Simulation summary

r²SCAN predicts that Pd4Si [Cmmm] has a density of states N(E) averaged over approximately E_F ± 0.2 eV of 0.384 states/eV per atom, a ħω_p (directional average) of 5.416 eV and a ρ × λ (directional average) of 11.84 10⁻¹⁶ Ω m². PBEsol predicts that PtCoO2 [R-3m] (+4.5% shear strain between [1-100] and [11-20]) has a density of states N(E) averaged over approximately E_F ± 0.2 eV of 0.182 states/eV per atom, a mean carrier speed at the Fermi energy of 5.907 10⁵ m/s, a ħω_p (directional average) of 4.632 eV, a ρ × λ (directional average) of 20.22 10⁻¹⁶ Ω m², an E(ε) − E(0) of 6.495 meV per atom and a shearing stress (τ) of 4.707 GPa. rMS-RPBEl gives TaSn [P2_13, cubic] a density of states N(E) averaged over approximately E_F ± 0.2 eV of 0.366 states/eV per atom. PBEsol+SOC gives ScZrCoZn [P4mm, tetragonal] a density of states N(E) averaged over approximately E_F ± 0.2 eV of 0.810 states/eV per atom, a largest single-site spin moment (m_max) of 0.803 Bohr magnetons and a largest orbital moment magnitude on any atom of 0.040 Bohr magnetons.